{"formula": "amorphous SiO2 film surface with an areal OH density of 4.1/nm²", "case": "reaction O-H* + Ru(chd)(CO)3 → O-Ru(CO)3(chd·H)* (Ru(chd)(CO)3 = tricarbonyl(1,3-cyclohexadiene)ruthenium) at a full inhibitor layer of acetic acid (bound by AcOH + OH* → C2H3O2* + H2O; 3.4 per nm²), 10 Pa gas pressure, 1.45 nm² cell", "xc": "transition-state theory on HSE06-D3(BJ)//r2SCAN+rVV10", "remark": "not checked against measurements; one patch of a glass that a learned potential made; the slab has a lower form; with estimated vibrations", "log10 of the rate constant of the reaction from the adsorbed state in s⁻¹ (250 °C)": -18.8}